Simulation summary

Co3 Mo1 Ru3 W1 in P-6m2, Ni atom occupying a Ru lattice site, 1 out of 9 by AM05 → density of electronic states g(E) within roughly 0.4 eV on either side of the Fermi level 0.920 states/eV per atom
Al2 C3 N3 Ti8 in P-3m1, O atom occupying a N lattice site (site 2 of 2), 16.7% O doping by BLYP → density of electronic states g(E) within roughly 0.4 eV on either side of the Fermi level 0.383 states/eV per atom
In2 N1 Sc6 in Fm-3m, neutral H in an interstitial position, 36 atoms per supercell by AM05 → density of electronic states g(E) within roughly 0.4 eV on either side of the Fermi level 0.911 states/eV per atom
NiAs-type SnCu in P63/mmc, Si substituting for Sn, 1 in 16 by r²SCAN → density of electronic states g(E) within roughly 0.4 eV on either side of the Fermi level 0.324 states/eV per atom
Al1 V3 Zr2 in R-3m by r²SCAN → density of electronic states g(E) within roughly 0.4 eV on either side of the Fermi level 1.482 states/eV per atom
Ru4 Sc1 Sn3 in I4/mmm, Al atom occupying a Sn lattice site (site 2 of 2), 1 out of 12 by HSE06 → density of electronic states g(E) within roughly 0.4 eV on either side of the Fermi level 0.203 states/eV per atom
Au10 Ca1 Cu2 in P-1 by OFR2 → density of electronic states g(E) within roughly 0.4 eV on either side of the Fermi level 0.281 states/eV per atom
Cu2 Ga1 Mn1 Se4 in I-42m by r²SCAN → density of electronic states g(E) within roughly 0.4 eV on either side of the Fermi level 0.354 states/eV per atom, spin polarization ratio near the Fermi energy 65.05 %, maximum site-projected spin moment 4.121 μ_B
In3Ag5 in Amm2 by LDA → density of electronic states g(E) within roughly 0.4 eV on either side of the Fermi level 0.254 states/eV per atom, mixing energy relative to Ag and In in the P63/mmc structure -62.09 meV atom⁻¹
Cu1 Ge1 Zr1 in I4/mmm, In atom occupying a Ge lattice site, 1 out of 10 by HSE06 → density of electronic states g(E) within roughly 0.4 eV on either side of the Fermi level 0.277 states/eV per atom
W3VS4Se4 in P3m1 by r²SCAN+D3(BJ) → density of electronic states g(E) within roughly 0.4 eV on either side of the Fermi level 0.107 states/eV per atom, spin polarization ratio near the Fermi energy -41.13 %, maximum site-projected spin moment 0.965 μ_B
Al9 Mo1 Nb1 Ta1 in Fmm2, Sn atom occupying an Al lattice site (next to 8 Al, 2 Mo and 2 Nb), 1 out of 27 by r²SCAN → density of electronic states g(E) within roughly 0.4 eV on either side of the Fermi level 0.345 states/eV per atom